Computed values

Mo2WSi6 (space group #21) was studied in PET-MAD-S 1.6 (machine-learned potential), where its Hill shear modulus equals 139.2 GPa, its E_VRH equals 334.6 GPa, its Poisson's ratio (Voigt–Reuss–Hill average) equals 0.202, its speed of sound (longitudinal, polycrystalline) equals 7.014 km/s, its transverse wave speed cT in a polycrystalline solid equals 4.288 km/s and its Debye characteristic temperature from elastic data equals 595.6 K. Within HSE06, CdGa2O4 (space group #74) is found to have a volume per atom of 11.4 A^3/atom. Within HSE06, CuF (space group #139) is found to have a maximum atom-resolved spin moment of 0.000 μB. Within OFR2, fcc Al (-3.6% [111] uniaxial strain, lateral dimensions fixed) is found to have a resistivity–mean free path product in the basal plane of 5.103 10⁻¹⁶ Ω m² and a bulk resistivity × MFP, c direction of 5.714 10⁻¹⁶ Ω m².